Calculated properties

Q: What does DFT-r2SCAN give for an O atom (bonded to 3 In and 1 Zn; 2.58 Å from the defect) at an O vacancy holding one H (charge +1; as H on metal; the missing O was bonded to 2 In and 2 Zn; nearest metals In at 2.0 Å, Zn at 2.2 Å, Zn at 2.2 Å, In at 2.6 Å and Zn at 3.2 Å) in InGaZnO₄ with an amorphous structure (remark: not checked against measurements; a learned potential made the glass; without the cell's charged background, about 0.2 eV higher per unit of positive charge; with the core hole its sign may differ)?
A: The O 1s binding energy shift without final-state effects, relative to the O average in the defect-free film is 0.39 eV and the initial-state chemical shift of the O 1s XPS binding energy from the same atom's defect-free value is 0.12 eV.

Task: estimate the DFT-HSE06 result for H interstitial (H_i) near the interface, o-Hf₀.₅Zr₀.₅O₂(100) on a-SiO₂ (2.7 Å into the amorphous SiO2 from interface 2, bonded to 1 O at charge +1, bonded to 1 Si + 1 Zr at charge -1) (remark: one site in one model; a metastable level; its depth differs with its charge; this method missed its lab check).
Answer: position of the 0/-1 level above the valence-band top of orthorhombic Hf₀.₅Zr₀.₅O₂ 2.34 eV, transition level below conduction band of orthorhombic Hf0.5Zr0.5O2 (0/-1) 3.22 eV, thermodynamic charge-state transition energy (0/-1) measured from the valence band top of amorphous SiO₂ 2.86 eV and conduction band minimum of amorphous SiO₂ minus the (0/-1) charge transition level 4.61 eV

Q: What does PBE0-D3(BJ)//ωB97X-D3(BJ) give for the gas-phase dissociative ionization e⁻ + TaH2Cl3 → TaH2Cl2 + Cl⁺ + 2 e⁻ (remark: not checked against measurements)?
A: The 0 K thermochemical limit for the reaction is 17.17 eV.

Task: estimate the HISS result for Cl on O's site in amorphous In-Zn oxide (In:Zn = 1:3) (remark: a learned potential made the glass; not checked against measurements).
Answer: standard deviation across sites of the reaction energy ΔE for V_O (q = 0) + ½Cl₂ → filled vacancy (q = +1) at EF = E_CBM 0.72 eV and standard deviation across sites of the reaction energy ΔE for V_O (q = +2) + ½Cl₂ → filled vacancy (q = +1) at EF = E_CBM 0.85 eV

Q: What does r²SCAN+rVV10//rev-vdW-DF2 give for the elementary step Al(C₂H₅)₃* → Al(C₂H₅)₂* + C₂H₅* over the Al termination of RuAl(100) covered by an additional 14.9 Al atoms per nm² (1.07 nm² cell) (remark: the same calculation in rev-vdW-DF2 missed its lab check on clean surfaces' barriers; the layer is metastable; no saddle, as the path falls straight to the products)?
A: The peak energy of the proposed reaction pathway with respect to the gaseous reactant is -1.41 eV.

Q: What does DFT-r2SCAN give for As substituting for Si at the (113) twin boundary in C54 TiSi2 (substituting for Si 2.8 Å from the boundary plane, one solute atom per 0.72 nm², with a the shortest axis and c the longest) (remark: not checked against measurements)?
A: The bulk-to-segregation-site energy difference for the solute, substitutional in bulk TiSi₂ as reference (negative = exothermic segregation) is 0.00 eV.

Task: estimate the ωB97M-V//ωB97X-D3(BJ) result for the gas-phase dissociation InMe(OiPr)⁺ → In(OiPr)⁺ + CH3 (remark: not checked against measurements).
Answer: dissociation energy D_0 2.51 eV

Task: estimate the optB88-vdW//rev-vdW-DF2 result for the reaction Al(N(CH3)3)* → Al* + N(CH3)3* on Rh(111) precovered with 11.9 AlF per nm² (1.01 nm² cell) (remark: the same calculation in rev-vdW-DF2 missed its lab check on clean surfaces' barriers; the layer rearranges into a higher form than its reference, and a lower one may exist; the search may have missed a lower arrangement of the layer; only an estimate, as no saddle converged; it binds differently on the clean surface).
Answer: transition-state destabilisation relative to the clean surface, both energies referenced to the gas (positive = less stable) 2.74 eV

Q: What does r²SCAN on r²SCAN+rVV10 geometries give for a surface Pt atom (bonded to 9 Pt, and to C of the adsorbate; 0.1 Å above the adsorbate-free surface's top heavy atom; one of 3 alike) beside the adsorbed product of the step Ru(dmbd)(CO)3 → Ru(dmbd)(CO)2* + CO* (dmbd = 2,3-dimethylbutadiene) on bare Pt(111) (coverage 0.94 per nm²) (remark: the program warned about the relaxation's electronic state; the product may have lower forms)?
A: The ground-state q_Bader(Pt) is 0.03 e, the final-state Bader charge of Pt, including the core-hole charge is 0.09 e and the spread of the Pt 4f7/2 initial-state shifts across like atoms (highest minus lowest) is 0.07 eV.

Q: What does TASK on r²SCAN geometries give for monoclinic Ga₂O₃ (β phase, C2/m) with a substitutional H density of 9.5×10²⁰/cm³ (1.67% of the O lattice sites) (periodic array of neutral dopants, site beside 3 Ga (1 of them tetrahedral), at the undoped r2SCAN lattice, site symmetry m, no spin-orbit coupling) (remark: the same calculation in HSE06 missed its lab check; another form is close in energy, and other methods may prefer it)?
A: The optical m* for n-type carriers is 0.560 m₀ and the bare plasma energy is 1.53 eV.

Task: estimate the r²SCAN+rVV10 result for free-standing monolayer 1H-WS2 with one S vacancy in the upper face (in a periodic sheet of 80 atoms).
Answer: net magnetic moment 0.00 μ_B, radius of the widest straight channel through the sheet (to the nuclei) 1.76 Å and largest displacement of an atom as the defect relaxes 0.13 Å

Task: estimate the ωB97M-V//r²SCAN+rVV10 result for bis(ethylcyclopentadienyl)ruthenium adsorbed on a full inhibitor layer of butyl(dimethylamino)dimethylsilane (bound by SiMe2(nBu)(NMe2) + H* → SiC6H15* + C2H7N; 2.1 per nm²) on amorphous SiO2 with 4.1 OH per nm² (1.45 nm² cell) (remark: not checked against measurements; one patch of a glass that a learned potential made; the slab has a lower form).
Answer: non-dissociative adsorption energy (negative if bound) -0.86 eV

Q: What does optB88-vdW//rev-vdW-DF2 give for the reaction 17/4 IrSi(s) + Ir(Me-amd)(CO)2(g) → 7/4 Ir3Si(s) + 1/2 Si3N4(s) + SiO2(s) + 15/4 C(s) + 9/4 CH4(g) (Me-amd: N,N'-dimethylacetamidinate) (remark: this method missed its lab check, putting depositions too far uphill)?
A: The E_elec(products) − E_elec(reactants) is -9.03 eV, the reaction free energy at 200 °C with each gas at 1 bar is -8.93 eV, the reaction free energy at 300 °C with each gas at 1 bar is -8.88 eV and the reaction free energy at 400 °C with each gas at 1 bar is -8.83 eV.

Q: What does LAK give for fluorite-type Ga₂Au (r2SCAN structure)?
A: The average carrier speed at the Fermi level is 13.2 ×10⁵ m/s.

Q: What does HSE06 on r²SCAN geometries give for a Ga atom (bonded to 4 O; 2.77 Å from the defect) at interstitial H (charge -1; as H on metal; nearest metals Ga at 1.5 Å, Ga at 2.1 Å, In at 2.8 Å, Ga at 2.8 Å and In at 2.9 Å) in indium gallium oxide (amorphous, 1 In per 2 Ga) (remark: such values missed their lab check; a learned potential made the glass; usually not the lowest form at this charge)?
A: The ⁷¹Ga C_Q is -21.3 MHz.

Task: estimate the transition-state theory on rev-vdW-DF2//r²SCAN+rVV10 (no better than guessing on published processes) result for the initial uptake of (benzene)(1,3-cyclohexadiene)ruthenium after the inhibitor aniline (100 Pa; a layer with a one-molecule gap in each cell wherever it stays) on clean TiN(100) vs. a-SiO₂ with 4.1 OH/nm² (precursor at 10 Pa) (remark: this method missed its lab check on sticking probabilities; first steps on ideal surfaces, not a film's selectivity; one patch of a glass that a learned potential made; the limits are for a further step that takes 1 s or no time; the slab has a lower form; this approach missed its lab check on selectivity; uptake on SiO2 may be too low; uptake on TiN(100) is rough).
Answer: lower bound on log10 of the TiN(100):SiO₂ uptake-rate ratio at 150 °C -26.5, lower bound on log10 of the TiN(100):SiO₂ uptake-rate ratio at 250 °C -21.3, lower bound on log10 of the TiN(100):SiO₂ uptake-rate ratio at 350 °C -17.8, upper-bound log10 uptake-rate ratio TiN(100)/SiO₂ at 150 °C -23.1, upper-bound log10 uptake-rate ratio TiN(100)/SiO₂ at 250 °C -16.0 and upper-bound log10 uptake-rate ratio TiN(100)/SiO₂ at 350 °C -11.1

Q: What does r²SCAN ΔSCF give for an O atom (neighbours In at 2.05 Å (which has 5 O), In at 2.10 Å (5 O), In at 2.11 Å (6 O)) in amorphous oxide with a metal composition of In:Ga:Zn = 4:2:3 (defect-free, quenched sample 2) (remark: not checked against measurements; a learned potential made the glass)?
A: The O 1s core-level binding energy shift relative to the O average in the defect-free film is -0.36 eV.

Task: estimate the HSE06 on r²SCAN+rVV10 geometries result for tetragonal (P42/nmc) Hf0.5Zr0.5O2 with Gd on 12.5% of the cation sites and Nb on 12.5% of the cation sites (stress-free, one quasi-random Hf12Zr12Gd4Nb4O64 cell) (remark: not checked against measurements; 4f levels left out).
Answer: computed bandgap (counting any defect levels) 4.8 eV

Q: What does r²SCAN+rVV10 give for Zr-doped wurtzite Al₀.₇₅Sc₀.₂₅N with Zr on 6.25% of cation sites and charge-compensating vacancies on 2.08% of cation sites ((0001) film at -2% biaxial strain, one quasi-random Al32Sc12Zr3N48 cell)?
A: The cell volume normalized per cation site is 22.51 Å³, the ratio of lattice constants c/a is 1.571, the average internal parameter u is 0.3935 and the mean in-plane stress (tensile positive) is -6.6 GPa.

Q: What does scalar-relativistic ωB97M-V give for an isolated C⁰–Fe⁰ atom pair (lowest electronic state found, head-on collision, by centre-of-mass energy) (remark: not checked against measurements)?
A: The r_min at 1 eV is 1.198 Å, the r_min at 3 eV is 1.145 Å, the r_min at 10 eV is 1.031 Å, the r_min at 30 eV is 0.878 Å, the r_min at 100 eV is 0.691 Å and the r_min at 300 eV is 0.520 Å.

Q: What does scalar-relativistic MP2 give for an isolated Li⁰–Co⁰ atom pair (lowest electronic state found, relative to the separate atoms) (remark: not checked against measurements)?
A: The interatomic potential at 0.7 Å is 58.61 eV, the interatomic potential at 0.8 Å is 33.64 eV, the interatomic potential at 0.9 Å is 19.77 eV, the interatomic potential at 1 Å is 12.44 eV, the interatomic potential at 1.1 Å is 8.079 eV and the interatomic potential at 1.3 Å is 3.222 eV.

Q: What does RPBE//r²SCAN+rVV10 give for the reaction 1/2 I2(g) → I(surface) on I-adsorbed Cu(100) (θ = 7.9 I/nm², initially adsorbate-free surface) (1.01 nm² cell) (remark: r2SCAN+rVV10 missed its lab check; a rebuilt layer, which a real surface needn't reach)?
A: The coverage-averaged reaction energy, 0 → this coverage is -0.85 eV and the ΔEr averaged over the coverage interval starting at 3.9 nm⁻² and ending at this coverage is -0.28 eV.

Task: estimate the transition-state theory with Eckart tunneling on ωB97M-V//ωB97X-D3(BJ) result for the gas-phase oxidative addition Pt(CH3)2(cod) + SiH4 → PtH(SiH3)(CH3)2(cod) (cod: 1,5-cyclooctadiene) (remark: this method missed its lab check on rates; may be far slower at low pressure).
Answer: log₁₀ of the rate coefficient in cm³ molecule⁻¹ s⁻¹ at 100 °C in the high-pressure limit -22.9, log₁₀ of the rate coefficient in cm³ molecule⁻¹ s⁻¹ at 200 °C in the high-pressure limit -21.0, log₁₀ of the rate coefficient in cm³ molecule⁻¹ s⁻¹ at 300 °C in the high-pressure limit -19.7 and log₁₀ of the rate coefficient in cm³ molecule⁻¹ s⁻¹ at 400 °C in the high-pressure limit -18.8

Task: estimate the LDA on r²SCAN+rVV10 geometries result for substitutional Sc_Hf defect at the (010) 180° domain wall of Pca2_1 Hf₀.₅Zr₀.₅O₂ (with the tetragonal pattern reversed and the polar layers in register, which is locally Pbca, cations ordered in planes that alternate along c, charge -1, defect at (0, 0, 0) of the non-polar parent's cell, one defect per 53 Å² of wall, wall moving with oxygen crossing the cation plane) (remark: not checked against measurements).
Answer: Eb of the pristine domain wall (same wall area) 0.766 eV

Task: estimate the harmonic transition-state theory on RPBE//rev-vdW-DF2 result for the reaction Mo(CH2CHCH2)Cp(CO)2* → Mo(CH2CHCH2)(CO)2* + (Cp)* on Mo(110) precovered with 11.4 H per nm² (1.75 nm² cell) (remark: a lower path may have been missed; only an estimate, as no saddle converged; may be too fast, as any rise to the separated fragments isn't counted; DFT didn't follow the whole path).
Answer: base-10 logarithm of the reaction probability per incident gas molecule at 300 °C, if not blocked by the layer -34.7

Q: What does ωB97M-V//r²SCAN+rVV10 give for SiH₃(NiPr₂) adsorbed on hydroxylated m-ZrO₂(-111), 4.5 bridging OH nm⁻² (coverage 0.75 per nm², intact) (remark: not checked against measurements; a bond of the surface opens)?
A: The E_ads (negative for stable adsorption) is -1.29 eV.

Q: What does LAK on r²SCAN geometries give for an O vacancy holding one H (charge 0; as H on metal; the missing O was bonded to 2 Ga and 1 Zn; nearest metals Ga at 1.6 Å, Ga at 2.0 Å, Zn at 2.2 Å, Ga at 3.3 Å and Ga at 3.5 Å) in gallium zinc oxide (amorphous, 1 Ga per 1 Zn) (remark: not checked against measurements; a learned potential made the glass; it may ionize in a larger cell; this form is never the stable one in HSE06)?
A: The square root of the second central moment of the full EPR spectrum due to In, Ga and H hyperfine interactions is 153.8 mT, the square root of the second central moment of the full EPR spectrum due to In, Ga and H hyperfine interactions without the nucleus contributing most is 7.4 mT and the spin PR (fraction of the ~160-atom supercell) is 0.026.

Task: estimate the HSE06-D3//r²SCAN+rVV10 result for SiHCl₃ on Si(100)-(2×1) bearing a NH₂–H pair on every dimer in the same-side (non-alternating) arrangement along the row (coverage 0.85 per nm², intact) (remark: not checked against measurements; distant slab atoms move, so it may depend on the cell's size).
Answer: E_ads (negative for stable adsorption) -0.62 eV

Task: estimate the PBEsol on r²SCAN+rVV10 geometries result for rutile TiO2 with 1 Al for Ti and 1 Ta for Ti in 8 formula units (lowest arrangement found, (101) film clamped to the lattice of IrO2, space group P1, the ideal rutile cell's axes) (remark: not checked against measurements; for one orientation of the dopants).
Answer: site-averaged aa component of the Ta Born effective charge tensor 7.28 e, average Born effective charge of Ta along the b axis 7.02 e, mean cc component of the Born effective charge tensor of Ta 8.59 e, site-averaged aa component of the O Born effective charge tensor -3.00 e, average Born effective charge of O along the b axis -2.87 e and mean cc component of the Born effective charge tensor of O -3.40 e

Q: What does PBE0-D3(BJ)//ωB97X-D3(BJ) give for the electron-induced dipolar dissociation of gaseous Hf(SH)₂ into Hf(SH)⁺ and SH⁻ (remark: not checked against measurements)?
A: The 0 K thermochemical limit for the reaction is 8.53 eV.

Q: What does DFT-r2SCAN give for an In atom (bonded to 6 O; 3.80 Å from the defect) at interstitial H (charge +1; as a hydroxyl; nearest metals In at 2.6 Å, In at 2.8 Å, In at 2.9 Å, In at 3.2 Å and In at 3.3 Å) in In₂O₃ with an amorphous structure (remark: not checked against measurements; a learned potential made the glass; without the cell's charged background, about 0.2 eV higher per unit of positive charge; with the core hole its sign may differ)?
A: The In 1s binding energy shift without final-state effects, relative to the In average in the defect-free film is 0.16 eV and the initial-state chemical shift of the In 1s XPS binding energy from the same atom's defect-free value is 0.01 eV.

Q: What does CCSD(T)//ωB97X-D3(BJ) give for the gas-phase dissociation InMe(OH2) → In(OH2) + CH3 (remark: not checked against measurements)?
A: The BDE(0 K) is 2.31 eV.